Calculated properties

- α-cristobalite SiO2(101) with 4.9 single silanols per nm², reaction O-WCl4* + H2O + H2O → O-WCl3(OH)* + HCl + H2O (co-reactant's ligand exchange; following O-H* + WCl5 → O-WCl4* + HCl; the grafted W is bonded to one O and one OH of the surface), 1.63 nm² cell: transition-state theory on rev-vdW-DF2//r2SCAN+rVV10 (remark: r2SCAN+rVV10 missed its lab check on barriers; a higher saddle may lie on the way; a lower path may exist; the products lie above the transition state; the saddle may be that of another motion) log₁₀ of the first-order rate constant for reaction from the adsorbed state, in s⁻¹, at 100 °C -1.5, log₁₀ of the first-order rate constant for reaction from the adsorbed state, in s⁻¹, at 200 °C 2.0, log₁₀ of the first-order rate constant for reaction from the adsorbed state, in s⁻¹, at 300 °C 4.3, log₁₀ of the first-order rate constant for reaction from the adsorbed state, in s⁻¹, at 400 °C 6.0